Relaxed structures from a DFT study of In on Si's site at the Si core of the basal 90° Shockley partial in SiC (P63mc)

They can include metastable forms and reference structures, such as a clean host or a free molecule. Learned potentials proposed many of the starting structures, and made any amorphous part.

The defect in the dipole's cell (C448InSi447, charge -1), relaxed in r2SCAN:
896
Lattice="19.5527 -20.1928 -1.5565 17.7566 20.1928 1.5522 0 0 12.3107" pbc="T T T"
Si 8.974 -2.386 -0.186
C 8.89 -5.502 -0.064
C 17.583 -17.964 -0.011
Si 19.372 -17.342 -0.008
C 19.458 -15.449 -0.009
Si 15.941 -14.794 -0.008
Si 21.244 -14.824 -0.011
C 15.974 -12.902 -0.01
C 21.285 -12.922 -0.013
Si 14.209 -12.269 -0.01
Si 19.513 -12.287 -0.012
Si 24.853 -12.311 -0.021
C 14.207 -10.396 -0.011
C 19.522 -10.395 -0.012
C 24.865 -10.401 -0.016
Si 12.43 -9.788 -0.014
Si 17.743 -9.764 -0.012
Si 23.084 -9.756 -0.013
Si 28.433 -9.763 -0.018
C 12.412 -7.913 -0.02
C 17.721 -7.871 -0.011
C 23.076 -7.846 -0.011
C 28.443 -7.837 -0.012
Si 8.884 -7.352 -0.036
Si 14.172 -7.281 -0.013
Si 19.491 -7.24 -0.011
Si 24.859 -7.197 -0.011
Si 30.236 -7.212 -0.022
C 14.13 -5.404 -0.01
C 19.436 -5.35 -0.009
C 24.831 -5.288 -0.007
C 30.265 -5.304 -0.03
Si 10.645 -4.886 -0.02
Si 5.409 -4.812 -0.022
Si 15.875 -4.747 -0.008
Si 21.203 -4.705 -0.011
Si 32.081 -4.691 -0.014
Si 26.622 -4.613 0.024
C 10.653 -3.055 -0.01
C 5.492 -2.926 -0.019
C 15.773 -2.856 0
C 21.084 -2.811 -0.013
C 32.166 -2.786 -0.017
Si 13.989 -2.253 0.002
Si 3.791 -2.238 0.011
Si 19.266 -2.197 -0.007
Si 24.653 -2.107 0.009
Si 30.368 -2.116 -0.029
C 13.782 -0.366 0.026
C 19.048 -0.312 -0.004
C 36.015 -0.304 -0.003
C 26.574 -2.684 0.085
C 4.057 -0.346 0.072
Si 5.933 0.243 0.123
Si 11.99 0.229 0.07
In 27.26 0.432 0.347
Si 9.405 0.204 1.201
C 8.072 -3.027 1.362
C 8.968 2.095 1.412
C 20.236 -17.98 1.534
C 22.122 -15.466 1.529
C 16.813 -15.429 1.53
Si 23.921 -14.851 1.521
Si 18.587 -14.807 1.528
C 13.328 -12.878 1.528
C 18.626 -12.911 1.527
C 23.954 -12.94 1.52
Si 16.859 -12.28 1.527
Si 22.179 -12.295 1.525
C 11.551 -10.406 1.526
C 16.862 -10.396 1.527
C 22.191 -10.396 1.526
C 27.54 -10.412 1.52
Si 9.773 -9.805 1.522
Si 15.086 -9.774 1.527
Si 20.409 -9.761 1.527
Si 25.761 -9.755 1.523
C 9.765 -7.94 1.51
C 15.064 -7.89 1.525
C 20.392 -7.862 1.528
C 25.762 -7.836 1.527
Si 11.53 -7.323 1.525
Si 16.825 -7.255 1.528
Si 22.168 -7.224 1.528
Si 27.549 -7.188 1.531
C 6.257 -5.455 1.515
C 11.509 -5.462 1.528
C 16.773 -5.37 1.53
C 22.119 -5.331 1.529
C 27.558 -5.273 1.542
Si 8.03 -4.876 1.456
Si 13.242 -4.786 1.528
Si 18.528 -4.725 1.53
Si 23.894 -4.673 1.53
Si 29.395 -4.672 1.525
C 2.891 -2.871 1.541
C 13.167 -2.895 1.54
C 18.411 -2.832 1.532
C 23.775 -2.781 1.532
C 29.479 -2.797 1.526
Si 6.373 -2.358 1.526
Si 11.396 -2.31 1.525
Si 16.61 -2.216 1.54
Si 21.94 -2.172 1.53
Si 33.115 -2.172 1.532
C 21.685 -0.292 1.528
C 33.367 -0.279 1.508
Si 19.891 0.328 1.537
Si 35.164 0.336 1.527
Si 25.042 0.512 1.473
C 14.38 2.178 1.549
C 19.723 2.221 1.54
Si 5.183 2.796 1.544
Si 10.752 2.757 1.514
Si 16.153 2.821 1.544
Si 21.472 2.862 1.538
C 5.25 4.696 1.535
C 10.688 4.659 1.529
C 16.067 4.712 1.541
C 21.396 4.75 1.543
C 31.927 4.784 1.546
Si 7.057 5.307 1.507
Si 12.47 5.315 1.538
Si 17.839 5.355 1.541
Si 23.151 5.401 1.548
Si 28.426 5.463 1.548
C 7.078 7.228 1.525
C 12.444 7.225 1.539
C 17.798 7.251 1.542
C 23.119 7.284 1.545
C 28.427 7.331 1.544
Si 10.655 7.853 1.536
Si 16.014 7.869 1.541
Si 21.343 7.886 1.543
Si 26.651 7.917 1.548
C 10.659 9.769 1.539
C 16.007 9.764 1.542
C 21.329 9.766 1.541
C 26.644 9.781 1.537
Si 14.23 10.401 1.542
Si 19.559 10.396 1.542
Si 24.868 10.384 1.539
C 14.252 12.307 1.545
C 19.572 12.287 1.544
C 24.866 12.253 1.534
Si 16.04 12.93 1.545
Si 21.347 12.899 1.541
C 16.097 14.823 1.549
C 21.39 14.781 1.543
Si 17.892 15.45 1.549
C 11.154 -0.421 1.591
C 1.349 -0.317 1.552
C 16.387 -0.331 1.557
Si 3.154 0.302 1.568
Si 14.569 0.285 1.581
Si 29.948 0.377 1.584
C 3.355 2.194 1.551
C 30.087 2.288 1.565
C 24.906 2.388 1.555
Si 31.857 2.893 1.55
Si 26.667 2.996 1.591
C 26.66 4.865 1.584
C 18.007 17.346 1.556
Si 16.257 17.994 1.554
Si 27.69 -2.114 1.651
C 6.746 -0.522 1.758
C 28.304 -0.384 1.998
C 8.278 -0.527 2.471
Si 8.809 -2.357 2.905
Si 8.883 -7.339 3.044
C 8.879 -5.478 3.019
Si 10.618 -4.83 3.048
Si 24.67 -2.12 3.05
C 24.34 -0.25 3.042
Si 7.942 2.719 2.971
C 7.955 4.641 3.025
C 17.584 -17.963 3.07
Si 19.371 -17.34 3.072
C 19.456 -15.447 3.068
Si 15.952 -14.779 3.069
Si 21.243 -14.822 3.067
C 15.98 -12.894 3.068
C 21.284 -12.921 3.064
Si 14.209 -12.276 3.068
Si 19.512 -12.287 3.066
Si 24.855 -12.312 3.057
C 14.208 -10.402 3.066
C 19.521 -10.396 3.066
C 24.867 -10.402 3.062
Si 12.433 -9.793 3.064
Si 17.743 -9.766 3.066
Si 23.084 -9.757 3.064
Si 28.433 -9.761 3.062
C 12.419 -7.923 3.059
C 17.72 -7.873 3.067
C 23.075 -7.848 3.066
C 28.443 -7.835 3.07
Si 14.174 -7.282 3.062
Si 19.49 -7.241 3.067
Si 24.858 -7.201 3.066
Si 30.236 -7.208 3.074
C 14.133 -5.405 3.063
C 19.434 -5.352 3.069
C 24.828 -5.296 3.067
C 30.267 -5.297 3.084
Si 5.41 -4.818 3.064
Si 15.874 -4.745 3.069
Si 21.2 -4.707 3.068
Si 32.088 -4.693 3.074
Si 26.618 -4.626 3.074
C 5.497 -2.94 3.072
C 10.575 -2.935 3.055
C 15.769 -2.852 3.076
C 21.078 -2.816 3.068
C 32.186 -2.8 3.084
C 26.558 -2.705 3.086
Si 3.786 -2.248 3.081
Si 13.979 -2.247 3.084
Si 19.263 -2.198 3.072
Si 30.407 -2.095 3.067
C 13.696 -0.365 3.138
C 3.974 -0.35 3.111
C 19.039 -0.314 3.07
C 36.009 -0.302 3.078
C 30.869 -0.236 3.062
Si 5.766 0.24 3.146
Si 0.508 0.321 3.095
Si 17.244 0.311 3.083
Si 22.53 0.355 3.061
Si 32.593 0.368 3.074
C 6.069 2.131 3.067
C 11.661 2.12 3.085
C 17.068 2.205 3.08
C 22.347 2.246 3.083
C 32.723 2.263 3.083
C 27.534 2.367 3.15
Si 2.489 2.83 3.093
Si 13.453 2.782 3.088
Si 18.825 2.843 3.077
Si 24.068 2.931 3.095
Si 34.491 2.874 3.08
Si 29.279 2.997 3.097
C 13.377 4.681 3.079
C 18.74 4.731 3.079
C 24.027 4.806 3.102
C 29.302 4.854 3.084
Si 9.759 5.278 3.063
Si 15.157 5.335 3.081
Si 20.502 5.373 3.08
Si 31.071 5.438 3.083
Si 25.781 5.453 3.107
C 9.758 7.206 3.073
C 15.122 7.238 3.08
C 20.462 7.263 3.081
C 25.767 7.321 3.093
Si 7.978 7.862 3.068
Si 13.334 7.86 3.08
Si 18.684 7.878 3.08
Si 23.993 7.906 3.085
Si 29.311 7.921 3.082
C 13.333 9.765 3.081
C 18.672 9.765 3.081
C 23.982 9.774 3.079
Si 11.554 10.417 3.079
Si 16.899 10.399 3.081
Si 22.211 10.391 3.08
C 11.57 12.339 3.082
C 16.919 12.297 3.083
C 22.217 12.272 3.079
Si 18.7 12.918 3.083
Si 23.991 12.869 3.073
Si 13.366 12.951 3.083
C 13.413 14.85 3.084
C 18.755 14.808 3.086
Si 20.539 15.427 3.084
Si 15.222 15.468 3.087
C 15.331 17.366 3.09
Si 18.913 17.979 3.095
Si 11.82 0.22 3.186
Si 27.893 0.555 3.514
Si 8.339 0.213 4.293
C 8.058 -3.006 4.495
Si 29.993 0.548 4.511
C 8.796 2.081 4.502
C 20.235 -17.978 4.61
Si 22.039 -17.359 4.612
C 22.121 -15.465 4.604
C 16.809 -15.433 4.608
Si 18.586 -14.809 4.608
Si 23.92 -14.85 4.596
C 13.323 -12.886 4.607
C 18.625 -12.912 4.606
C 23.954 -12.94 4.596
Si 16.858 -12.28 4.607
Si 22.179 -12.296 4.602
C 11.551 -10.407 4.602
C 16.861 -10.396 4.606
C 22.191 -10.396 4.603
C 27.539 -10.414 4.597
Si 9.774 -9.805 4.597
Si 15.085 -9.773 4.604
Si 20.409 -9.761 4.605
Si 25.761 -9.755 4.601
C 9.767 -7.941 4.583
C 15.063 -7.889 4.603
C 20.392 -7.861 4.606
C 25.761 -7.834 4.605
Si 11.529 -7.321 4.588
Si 16.824 -7.255 4.605
Si 22.17 -7.224 4.606
Si 27.546 -7.181 4.609
C 6.258 -5.461 4.597
C 11.508 -5.456 4.581
C 16.771 -5.37 4.608
C 22.123 -5.329 4.607
C 27.537 -5.251 4.621
Si 8.021 -4.867 4.555
Si 13.248 -4.797 4.602
Si 18.526 -4.725 4.608
Si 23.902 -4.672 4.606
Si 29.341 -4.602 4.605
C 2.894 -2.865 4.621
C 13.181 -2.917 4.612
C 18.408 -2.833 4.61
C 23.8 -2.774 4.603
C 29.339 -2.628 4.606
Si 11.415 -2.363 4.625
Si 6.377 -2.299 4.608
Si 16.61 -2.216 4.615
Si 21.943 -2.172 4.604
Si 33.135 -2.173 4.61
C 1.364 -0.317 4.643
C 16.399 -0.33 4.621
C 21.666 -0.295 4.589
C 33.392 -0.282 4.622
Si 14.593 0.287 4.638
Si 19.879 0.327 4.605
Si 35.175 0.337 4.625
Si 25.098 0.385 4.605
C 3.37 2.188 4.635
C 14.396 2.18 4.622
C 19.714 2.221 4.616
C 24.953 2.287 4.63
C 30.154 2.404 4.631
Si 10.683 2.684 4.598
Si 5.203 2.782 4.628
Si 16.16 2.824 4.619
Si 21.46 2.865 4.616
Si 31.899 2.942 4.624
C 10.655 4.619 4.609
C 5.257 4.686 4.615
C 16.071 4.714 4.618
C 21.39 4.753 4.62
C 26.66 4.837 4.647
C 31.946 4.815 4.621
Si 7.064 5.293 4.587
Si 12.453 5.295 4.615
Si 17.841 5.356 4.618
Si 23.139 5.418 4.625
Si 28.424 5.448 4.63
C 7.08 7.22 4.603
C 12.436 7.214 4.616
C 17.799 7.252 4.619
C 23.112 7.294 4.624
C 28.426 7.319 4.623
Si 10.653 7.854 4.613
Si 16.015 7.87 4.619
Si 21.339 7.891 4.621
Si 26.651 7.918 4.626
C 10.658 9.77 4.617
C 16.007 9.765 4.62
C 21.327 9.769 4.619
C 26.645 9.779 4.616
Si 14.23 10.404 4.619
Si 19.557 10.397 4.62
Si 24.869 10.386 4.616
C 14.252 12.31 4.621
C 19.571 12.287 4.621
C 24.867 12.257 4.611
Si 16.041 12.93 4.622
Si 21.346 12.898 4.619
C 16.097 14.824 4.624
C 21.389 14.779 4.621
Si 17.892 15.451 4.626
C 18.008 17.349 4.633
Si 16.256 17.995 4.631
Si 27.372 -2.062 4.669
C 6.594 -0.402 4.688
Si 3.182 0.298 4.668
Si 26.668 2.971 4.666
C 11.024 -0.534 4.835
C 26.866 -0.235 4.818
C 9.482 -0.554 5.512
Si 8.974 -2.386 5.97
C 17.585 -17.965 6.146
Si 19.373 -17.342 6.149
C 19.458 -15.449 6.146
Si 15.94 -14.795 6.145
Si 21.245 -14.824 6.144
C 15.972 -12.903 6.144
C 21.285 -12.922 6.142
Si 14.206 -12.274 6.144
Si 19.513 -12.288 6.143
Si 24.853 -12.311 6.134
C 14.206 -10.399 6.142
C 19.521 -10.396 6.143
C 24.865 -10.401 6.139
Si 12.43 -9.788 6.14
Si 17.743 -9.765 6.144
Si 23.084 -9.757 6.142
Si 28.434 -9.764 6.136
C 12.413 -7.913 6.135
C 17.72 -7.872 6.144
C 23.075 -7.848 6.144
C 28.445 -7.84 6.141
Si 8.884 -7.352 6.119
Si 14.172 -7.281 6.142
Si 19.49 -7.241 6.145
Si 24.859 -7.201 6.145
Si 30.236 -7.207 6.135
C 8.89 -5.502 6.091
C 14.13 -5.404 6.145
C 19.434 -5.352 6.146
C 24.829 -5.293 6.149
C 30.264 -5.292 6.13
Si 10.645 -4.886 6.135
Si 5.409 -4.812 6.134
Si 15.875 -4.747 6.148
Si 21.2 -4.707 6.145
Si 32.084 -4.69 6.142
C 10.653 -3.055 6.145
C 5.492 -2.925 6.136
C 21.077 -2.814 6.143
C 32.172 -2.786 6.14
Si 19.261 -2.197 6.149
Si 30.383 -2.106 6.126
C 24.221 -0.261 6.11
C 30.684 -0.218 6.096
Si 22.477 0.349 6.13
Si 32.517 0.369 6.134
C 11.688 2.121 6.141
Si 7.953 2.722 6.09
C 7.958 4.644 6.125
Si 9.759 5.282 6.143
Si 7.978 7.862 6.145
Si 26.62 -4.623 6.181
C 15.773 -2.856 6.155
C 26.561 -2.693 6.238
Si 13.988 -2.253 6.157
Si 3.791 -2.238 6.166
Si 24.637 -2.117 6.167
C 13.782 -0.366 6.181
C 4.057 -0.346 6.228
C 19.038 -0.313 6.152
C 36.023 -0.304 6.158
Si 11.99 0.229 6.225
Si 0.505 0.322 6.172
Si 17.233 0.311 6.165
C 6.1 2.14 6.184
C 17.063 2.204 6.161
C 22.34 2.247 6.151
C 32.709 2.258 6.161
C 27.51 2.356 6.222
Si 13.465 2.794 6.152
Si 18.822 2.841 6.158
Si 24.063 2.934 6.152
Si 29.267 2.948 6.178
Si 34.486 2.868 6.162
C 13.381 4.688 6.154
C 18.738 4.73 6.158
C 24.025 4.806 6.157
C 29.293 4.824 6.17
Si 15.16 5.338 6.155
Si 20.5 5.373 6.159
Si 25.782 5.444 6.177
Si 31.063 5.426 6.161
C 9.759 7.208 6.15
C 15.124 7.239 6.157
C 20.461 7.263 6.159
C 25.768 7.314 6.165
Si 13.335 7.858 6.154
Si 18.683 7.878 6.159
Si 23.993 7.904 6.162
Si 29.31 7.921 6.159
C 13.335 9.763 6.156
C 18.672 9.765 6.159
C 23.983 9.773 6.156
Si 11.556 10.412 6.157
Si 16.899 10.399 6.159
Si 22.211 10.391 6.157
C 11.577 12.327 6.161
C 16.919 12.297 6.161
C 22.217 12.271 6.157
Si 13.37 12.948 6.162
Si 18.7 12.919 6.161
Si 23.991 12.866 6.152
C 13.421 14.846 6.166
C 18.755 14.809 6.164
Si 20.54 15.43 6.163
Si 15.227 15.466 6.166
C 15.343 17.362 6.171
Si 18.915 17.98 6.176
Si 5.933 0.243 6.278
Si 27.161 0.537 6.525
Si 9.406 0.204 7.356
C 8.072 -3.027 7.517
Si 8.03 -4.876 7.612
Si 25.065 0.533 7.568
C 8.968 2.095 7.567
C 20.235 -17.98 7.691
C 22.121 -15.467 7.685
C 16.809 -15.432 7.683
Si 23.92 -14.852 7.677
Si 18.585 -14.809 7.683
C 13.328 -12.879 7.684
C 18.625 -12.912 7.682
C 23.954 -12.941 7.676
Si 16.858 -12.281 7.682
Si 22.179 -12.296 7.68
C 11.551 -10.406 7.68
C 16.861 -10.397 7.681
C 22.191 -10.397 7.681
C 27.54 -10.413 7.675
Si 9.773 -9.805 7.678
Si 15.085 -9.774 7.681
Si 20.409 -9.762 7.682
Si 25.761 -9.757 7.678
C 9.765 -7.94 7.665
C 15.064 -7.891 7.68
C 20.39 -7.863 7.683
C 25.763 -7.838 7.682
Si 11.53 -7.323 7.68
Si 16.825 -7.255 7.683
Si 22.167 -7.227 7.683
Si 27.552 -7.195 7.683
C 6.257 -5.455 7.67
C 11.509 -5.462 7.683
C 16.772 -5.37 7.686
C 22.116 -5.334 7.684
C 27.562 -5.285 7.69
Si 13.242 -4.786 7.684
Si 18.527 -4.725 7.686
Si 23.89 -4.679 7.685
Si 29.387 -4.66 7.683
C 2.891 -2.871 7.697
C 13.167 -2.895 7.696
C 18.409 -2.833 7.689
C 23.766 -2.788 7.686
C 29.461 -2.765 7.684
Si 6.373 -2.358 7.681
Si 11.396 -2.31 7.68
Si 16.609 -2.216 7.696
Si 21.932 -2.175 7.685
Si 33.121 -2.173 7.685
Si 27.663 -2.101 7.746
C 11.154 -0.421 7.746
C 1.35 -0.317 7.71
C 16.384 -0.331 7.713
C 21.668 -0.294 7.679
C 33.372 -0.281 7.669
Si 3.154 0.302 7.725
Si 14.567 0.285 7.737
Si 19.88 0.327 7.692
Si 35.167 0.336 7.687
Si 29.942 0.391 7.676
C 3.356 2.194 7.708
C 14.38 2.178 7.704
C 19.719 2.221 7.695
C 30.087 2.289 7.714
C 24.906 2.39 7.703
Si 5.183 2.796 7.7
Si 10.752 2.757 7.669
Si 16.152 2.822 7.7
Si 21.467 2.865 7.694
Si 31.859 2.893 7.702
C 5.25 4.696 7.691
C 10.688 4.659 7.685
C 16.066 4.713 7.696
C 21.393 4.751 7.698
C 31.923 4.782 7.7
C 26.662 4.854 7.723
Si 7.057 5.307 7.663
Si 12.47 5.315 7.693
Si 17.838 5.355 7.697
Si 23.146 5.404 7.705
Si 28.424 5.46 7.704
C 7.078 7.228 7.68
C 12.444 7.225 7.694
C 17.797 7.251 7.697
C 23.116 7.286 7.701
C 28.426 7.327 7.698
Si 10.655 7.852 7.691
Si 16.013 7.869 7.697
Si 21.341 7.888 7.698
Si 26.65 7.92 7.7
C 10.659 9.768 7.695
C 16.007 9.764 7.698
C 21.328 9.767 7.697
C 26.645 9.782 7.691
Si 14.23 10.401 7.697
Si 19.558 10.396 7.698
Si 24.868 10.385 7.694
C 14.253 12.307 7.7
C 19.572 12.287 7.699
C 24.866 12.253 7.689
Si 16.041 12.929 7.701
Si 21.347 12.899 7.697
C 16.098 14.823 7.704
C 21.39 14.781 7.698
Si 17.893 15.449 7.705
C 18.01 17.345 7.712
Si 16.261 17.994 7.71
C 28.181 -0.246 7.839
Si 26.659 2.995 7.751
C 6.746 -0.522 7.914
C 8.278 -0.527 8.626
Si 8.809 -2.357 9.06
C 24.349 -0.24 9.139
Si 7.942 2.718 9.126
C 17.576 -17.964 9.225
Si 19.366 -17.342 9.227
C 19.454 -15.448 9.223
Si 15.95 -14.782 9.223
Si 21.241 -14.823 9.222
C 15.98 -12.895 9.222
C 21.283 -12.921 9.219
Si 14.212 -12.272 9.223
Si 19.511 -12.288 9.221
Si 24.855 -12.313 9.212
C 14.209 -10.399 9.22
C 19.521 -10.396 9.222
C 24.867 -10.402 9.217
Si 12.433 -9.792 9.219
Si 17.742 -9.766 9.222
Si 23.084 -9.758 9.22
Si 28.433 -9.763 9.217
C 12.419 -7.923 9.214
C 17.72 -7.873 9.222
C 23.074 -7.85 9.221
C 28.443 -7.837 9.225
Si 8.883 -7.339 9.2
Si 14.174 -7.282 9.217
Si 19.489 -7.241 9.223
Si 24.857 -7.204 9.221
Si 30.236 -7.209 9.227
C 8.879 -5.478 9.174
C 14.133 -5.405 9.219
C 19.434 -5.352 9.225
C 24.827 -5.301 9.22
C 30.266 -5.296 9.235
Si 5.41 -4.818 9.22
Si 10.618 -4.831 9.204
Si 15.874 -4.745 9.225
Si 21.2 -4.707 9.224
Si 32.088 -4.698 9.228
Si 26.619 -4.64 9.212
C 5.497 -2.94 9.228
C 10.575 -2.936 9.21
C 15.769 -2.852 9.232
C 21.076 -2.816 9.225
C 32.186 -2.804 9.234
C 26.563 -2.735 9.196
Si 3.786 -2.248 9.236
Si 13.979 -2.247 9.24
Si 19.262 -2.198 9.228
Si 24.676 -2.12 9.192
Si 30.411 -2.114 9.226
C 19.036 -0.315 9.227
C 36.006 -0.302 9.238
C 30.817 -0.249 9.183
Si 17.242 0.311 9.24
Si 22.53 0.357 9.196
Si 32.56 0.36 9.217
C 6.07 2.131 9.223
C 11.661 2.12 9.241
C 17.067 2.205 9.236
C 22.349 2.248 9.234
C 32.712 2.256 9.236
Si 2.488 2.83 9.249
Si 13.452 2.782 9.244
Si 18.824 2.843 9.233
Si 34.485 2.87 9.235
Si 29.274 2.996 9.249
C 7.955 4.641 9.18
C 13.377 4.681 9.235
C 18.739 4.731 9.235
C 29.301 4.854 9.238
Si 9.759 5.278 9.219
Si 15.157 5.335 9.236
Si 20.501 5.373 9.237
Si 31.07 5.437 9.239
C 9.758 7.205 9.229
C 15.122 7.238 9.236
C 20.462 7.264 9.237
C 25.766 7.324 9.24
Si 7.978 7.862 9.223
Si 13.334 7.859 9.235
Si 18.684 7.878 9.236
Si 23.992 7.907 9.239
Si 29.311 7.922 9.237
C 13.333 9.765 9.237
C 18.672 9.765 9.236
C 23.982 9.775 9.234
Si 11.554 10.417 9.234
Si 16.899 10.399 9.237
Si 22.211 10.392 9.235
C 11.57 12.339 9.237
C 16.92 12.297 9.239
C 22.217 12.272 9.235
Si 18.7 12.918 9.239
Si 23.991 12.869 9.228
Si 13.367 12.95 9.238
C 13.415 14.849 9.239
C 18.755 14.807 9.242
Si 20.54 15.427 9.24
Si 15.224 15.467 9.242
C 15.334 17.365 9.245
C 13.696 -0.365 9.295
C 3.975 -0.35 9.267
Si 5.767 0.24 9.302
Si 11.82 0.22 9.342
Si 0.506 0.321 9.252
C 27.526 2.38 9.287
Si 24.072 2.929 9.257
C 24.028 4.805 9.252
Si 25.779 5.458 9.255
Si 18.914 17.979 9.251
Si 27.862 0.551 9.531
Si 8.34 0.213 10.448
Si 29.941 0.541 10.638
C 9.766 -7.942 10.738
Si 11.529 -7.321 10.744
C 11.507 -5.456 10.737
Si 8.021 -4.867 10.711
C 8.058 -3.006 10.651
C 21.679 -0.292 10.734
C 26.81 -0.328 10.704
Si 25.104 0.375 10.717
C 8.796 2.081 10.657
Si 7.064 5.293 10.742
C 20.233 -17.978 10.764
Si 22.038 -17.36 10.767
C 22.12 -15.465 10.759
C 16.806 -15.434 10.763
Si 18.584 -14.81 10.763
Si 23.919 -14.85 10.752
C 13.332 -12.874 10.763
C 18.625 -12.913 10.761
C 23.954 -12.94 10.751
Si 16.858 -12.28 10.762
Si 22.179 -12.296 10.757
C 11.552 -10.405 10.758
C 16.861 -10.396 10.761
C 22.191 -10.396 10.759
C 27.539 -10.414 10.753
Si 9.774 -9.807 10.753
Si 15.085 -9.772 10.76
Si 20.41 -9.761 10.76
Si 25.761 -9.755 10.757
C 15.063 -7.888 10.759
C 20.393 -7.86 10.761
C 25.761 -7.835 10.76
Si 16.824 -7.255 10.761
Si 22.171 -7.222 10.761
Si 27.545 -7.181 10.764
C 6.258 -5.461 10.752
C 16.771 -5.37 10.763
C 22.125 -5.326 10.761
C 27.534 -5.253 10.772
Si 13.248 -4.797 10.758
Si 18.527 -4.725 10.764
Si 23.906 -4.668 10.759
Si 29.339 -4.61 10.758
C 2.893 -2.865 10.777
C 13.181 -2.917 10.767
C 18.409 -2.833 10.767
C 23.809 -2.767 10.752
C 29.337 -2.641 10.751
Si 11.415 -2.364 10.781
Si 6.377 -2.299 10.764
Si 16.611 -2.216 10.771
Si 21.951 -2.169 10.757
Si 33.127 -2.175 10.767
Si 27.358 -2.09 10.783
C 6.595 -0.403 10.843
C 1.364 -0.318 10.799
C 16.4 -0.331 10.778
C 33.359 -0.282 10.772
Si 3.181 0.297 10.824
Si 14.593 0.287 10.795
Si 19.887 0.327 10.757
Si 35.157 0.337 10.778
C 3.37 2.188 10.791
C 14.396 2.18 10.777
C 19.717 2.221 10.77
C 24.964 2.284 10.78
C 30.139 2.394 10.781
Si 10.683 2.684 10.753
Si 5.203 2.782 10.783
Si 16.161 2.824 10.775
Si 21.463 2.864 10.772
Si 31.887 2.935 10.777
Si 26.675 2.998 10.82
C 10.655 4.618 10.764
C 5.257 4.686 10.77
C 16.071 4.714 10.774
C 21.393 4.752 10.775
C 31.944 4.812 10.776
C 26.657 4.862 10.785
Si 12.453 5.295 10.77
Si 17.841 5.356 10.774
Si 23.144 5.415 10.781
Si 28.428 5.455 10.787
C 7.08 7.22 10.758
C 12.436 7.214 10.772
C 17.799 7.252 10.775
C 23.115 7.293 10.778
C 28.428 7.326 10.777
Si 10.653 7.853 10.768
Si 16.015 7.87 10.774
Si 21.341 7.89 10.776
Si 26.651 7.916 10.78
C 10.658 9.769 10.771
C 16.008 9.765 10.775
C 21.327 9.768 10.774
C 26.644 9.779 10.77
Si 14.23 10.404 10.775
Si 19.557 10.396 10.775
Si 24.869 10.386 10.771
C 14.253 12.309 10.776
C 19.571 12.287 10.777
C 24.867 12.257 10.766
Si 16.041 12.93 10.778
Si 21.346 12.898 10.775
C 16.097 14.824 10.78
C 21.389 14.779 10.777
Si 17.892 15.451 10.782
C 18.007 17.349 10.789
Si 16.255 17.995 10.787
C 11.024 -0.534 10.991
C 9.482 -0.554 11.668
Si 7.953 2.722 12.245
C 24.236 -0.256 12.254
C 30.629 -0.222 12.257
Si 0.501 0.322 12.324
Si 17.238 0.311 12.32
Si 22.496 0.35 12.281
Si 32.487 0.369 12.291
C 6.1 2.14 12.339
C 11.688 2.121 12.296
C 17.065 2.204 12.317
C 22.344 2.246 12.304
C 32.698 2.256 12.315
Si 13.465 2.794 12.307
Si 18.825 2.84 12.313
Si 24.073 2.924 12.31
Si 34.479 2.867 12.317
Si 29.275 2.982 12.335
C 7.958 4.644 12.28
C 13.381 4.688 12.31
C 18.74 4.729 12.313
C 24.031 4.802 12.311
C 29.317 4.855 12.326
Si 9.759 5.282 12.298
Si 15.161 5.338 12.311
Si 20.503 5.372 12.315
Si 25.786 5.444 12.334
Si 31.073 5.441 12.318
C 9.759 7.208 12.306
C 15.124 7.239 12.312
C 20.463 7.262 12.315
C 25.77 7.316 12.321
Si 7.978 7.862 12.3
Si 13.335 7.858 12.31
Si 18.684 7.877 12.314
Si 23.995 7.903 12.317
Si 29.313 7.923 12.315
C 13.335 9.762 12.312
C 18.672 9.765 12.314
C 23.983 9.773 12.311
Si 11.556 10.411 12.311
Si 16.899 10.399 12.315
Si 22.212 10.39 12.313
C 11.577 12.325 12.314
C 16.919 12.297 12.316
C 22.217 12.271 12.312
Si 13.369 12.947 12.317
Si 18.7 12.918 12.316
Si 23.991 12.866 12.307
C 13.42 14.845 12.321
C 18.755 14.809 12.319
Si 20.54 15.43 12.318
Si 15.225 15.466 12.321
C 15.337 17.364 12.325
Si 18.915 17.98 12.331
C 27.531 2.531 12.36
